- TaMn2Si(110) surface (space group Fm-3m, no. 225), 8.2 Å thick film: DFT-r2SCAN (remark: doubtful) work function 4.6 eV